Calculated properties

Ge(111), with one H on each top Ge atom, etch step (*Ge)3GeH + H2O(g) + H2O(g) → (*Ge)2GeH(OH) + *GeH + H2O(g) (H2O breaking the Ge-Ge back bond, with a second H2O as the proton's relay), 1.25 nm² cell by HSE06-D3(BJ)//r2SCAN+rVV10 (remark: its k-points omit Γ, so the gap may be too wide) → computed electronic gap of the starting thin slab model, counting surface states 1.82 eV, highest occupied orbital energy of the initial slab on the absolute vacuum scale -4.86 eV, vacuum-aligned LUMO level of the starting slab -3.04 eV, computed thin-slab band gap including surface states at the transition state 1.77 eV, computed HOMO–LUMO gap of the thin slab after the step (including surface states, any gaseous product removed) 1.88 eV, slab HOMO energy vs. vacuum after reaction, with any gas-phase product removed -4.73 eV
Si(111) with a monolayer of H (one on each outermost Si atom), etch step (*Si)3SiBr + HF(g) → (*Si)2SiBrF + *SiH (HF breaking the Si-Si back bond), simulation cell of 1.15 nm² by HSE06-D3(BJ)//r2SCAN+rVV10 (remark: its k-points omit Γ, so the gap may be too wide; other bonds change too) → computed E_g of the thin slab with adsorbed products, surface states included 1.91 eV
AlN(10-10), with one NH2 on each top Al and one H on each top N, etch step *Al + *NH2 + HBr(g) → *Al-Br + NH3(g) (HBr turning NH2 into NH3), 0.93 nm² cell by r2SCAN+rVV10 → computed electronic gap of the starting thin slab model, counting surface states 4.14 eV, computed HOMO–LUMO gap of the thin slab after the step (including surface states, any gaseous product removed) 4.04 eV
β-Si3N4(0001) with 6.0 NH2 and 6.0 NH per nm², etch step (*N)2(*NH)Si(OH) + HF(g) → (*N)(*NH)SiF(OH) + *NH (HF breaking the Si-N back bond (to *N)), 1.50 nm² cell by HSE06-D3(BJ)//r2SCAN+rVV10 → computed electronic gap of the starting thin slab model, counting surface states 4.36 eV, highest occupied orbital energy of the initial slab on the absolute vacuum scale -5.10 eV, vacuum-aligned LUMO level of the starting slab -0.75 eV, computed E_g of the thin slab with adsorbed products, surface states included 4.25 eV
α-cristobalite SiO2(101) with 4.9 single silanols per nm², etch step (*O)3Hf(OH) + HCl(g) → (*O)3HfCl + H2O(g) (HCl replacing OH; Hf in place of the reacting Si atom), 1.63 nm² cell by HSE06-D3(BJ)//r2SCAN+rVV10 → computed electronic gap of the starting thin slab model, counting surface states 7.62 eV, highest occupied orbital energy of the initial slab on the absolute vacuum scale -9.07 eV, vacuum-aligned LUMO level of the starting slab -1.45 eV, computed HOMO–LUMO gap of the thin slab after the step (including surface states, any gaseous product removed) 7.57 eV, slab HOMO energy vs. vacuum after reaction, with any gas-phase product removed -9.03 eV, bottom of the slab's unoccupied states relative to vacuum at the end of the step, with any evolved gas removed -1.46 eV
amorphous Si2N2O with surface concentrations [NH2] = 1.7 nm⁻², [OH] = 3.4 nm⁻² and [NH] = 3.4 nm⁻², etch step (*NH)2(*O)SiF + HF(g) → (*NH)2SiF2 + *OH (HF breaking the Si-O back bond), initial-state bond distances at the Si site: 1.59 Å to F, 1.64 Å to O, 1.69 and 1.71 Å to N, with the 1.64 Å bond breaking, surface cell of 1.18 nm² by HSE06-D3(BJ)//r2SCAN+rVV10 (remark: its edge-sharing tetrahedra may be unusually reactive; one patch of a glass that a learned potential made; one site of one small amorphous model; the surface is metastable, as it has a lower form) → computed E_g of the thin slab with adsorbed products, surface states included 5.26 eV
Si0.5Ge0.5(100), with OH on each dimer's Si and H on its Ge, on alternate sides of the row, etch step (*Ge)(*GeH)(*Si)Si(OH) + HBr(g) → (*Ge)(*GeH)SiBr(OH) + *SiH (HBr breaking the Si-Si back bond), at the Si that starts bonded to O at 1.66, Si at 2.36, Ge at 2.40 and Ge at 2.47 Å, whose 2.36 Å bond breaks, 1.22 nm² cell by HSE06-D3(BJ)//r2SCAN+rVV10 (remark: its k-points omit Γ, so the gap may be too wide; one random arrangement of the alloy) → computed electronic gap of the starting thin slab model, counting surface states 1.89 eV, highest occupied orbital energy of the initial slab on the absolute vacuum scale -4.99 eV, vacuum-aligned LUMO level of the starting slab -3.10 eV